Computed values

Calculations on the recoil ejection of Br from the surface of (-111) surface of monoclinic HfO2, originally clean, then dosed with 0.8 HBr per nm² (Br knocked outward at 0° to the surface normal, no atom higher, 3 Br-Hf bonds to the substrate, 1.31 nm² supercell at 0 K) with PBEsol on r2SCAN geometries (remark: not checked against measurements) yield a frozen-geometry removal energy E_rem of neutral Br of 5.07 eV.

Calculations on the reaction Mo((CH3)3CN)2(N(CH3)2)2(g) + 2 SiH2Cl2(g) → MoSi2(s) + 2 CH3C(CH2)CH3(g) + 2 CH3NCH2(g) + 2 H2(g) + N2(g) + 4 HCl(g) with ωB97M(2) with measured sublimation enthalpies and rev-vdW-DF2's formation energy of the solid (remark: the same calculation in ωB97M-V missed its lab check) yield an enthalpy of reaction at 298 K of 3.94 eV.

With PW6B95-D3(BJ) on a saddle from the learned potential OrbMol-v2, we obtain for the insertion channel of the gas-phase SiHCl + SnCl4 reaction leading to Sn(SiHCl2)Cl3 (remark: not checked against measurements; DFT didn't confirm this saddle) a relative electronic energy ΔE of the singlet TS (separated reactants as zero) of -30.1 kJ/mol.

With B3LYP-D4/C-PCM, we obtain for the cleavage of the Si-N bond in Si(NH2)F2-N(SiH3)2 (Si3N4 cluster model) by aqueous F⁻ in the presence of NH4⁺ (extra explicit H2O: 3, etchant: 1 mol/L, preassociated, mechanism: associative) (remark: this method missed its lab check; probably overstates the barrier, as another protonated group would leave first; counts from a minimum that may not be reached; ωB97M-V's Si-N barriers are far below those from measured etch rates) a ΔG at 25 °C from the lower to the upper of the two points defining the ωB97M-V barrier of 39.1 kJ/mol.